Simulation summary

Calculations on IrO2 (P42/mnm) with LDA yield a density of states within about 0.2 eV of the Fermi energy of 0.454 states/eV per atom.
Calculations on PdNiSi<sub>2</sub> (Pmn2<sub>1</sub>) with vdW-DF yield a density of states within about 0.2 eV of the Fermi energy of 0.333 states/eV per atom.
With PBE, we obtain for the (010) MoAg surface (P2<sub>1</sub>/m) (8.2-Å-thick slab) a density of states within about 0.2 eV of the Fermi energy of 0.608 states/eV per atom.
With optB88-vdW, we obtain for TiTa (Cmmm) a density of states within about 0.2 eV of the Fermi energy of 1.722 states/eV per atom and a Fermi velocity averaged over the Fermi surface of 3.703 10⁵ m/s.
With LDA, we obtain for the (010) CoNiAlAs surface (Pmc2<sub>1</sub>) (5.7-Å-thick slab) a density of states within about 0.2 eV of the Fermi energy of 0.682 states/eV per atom.
Calculations on the (10-10) AuCu<sub>3</sub>Sn<sub>4</sub> surface (P-3m1) (7.2-Å-thick slab) with r2SCAN yield a density of states within about 0.2 eV of the Fermi energy of 0.496 states/eV per atom.
With PBEsol, we obtain for the (101) RhPb<sub>2</sub> surface (I4/mcm) (8.8-Å-thick slab) a density of states within about 0.2 eV of the Fermi energy of 0.577 states/eV per atom.
Calculations on HfTiSe2Te2 (P2/m) with r²SCAN+rVV10 yield a density of states within about 0.2 eV of the Fermi energy of 0.241 states/eV per atom.